1. CaNiCN (100) surface (P4/nmm, no. 129), 5.1 Å film: hybrid DFT (HSE06) theoretical band-gap energy 0.00 eV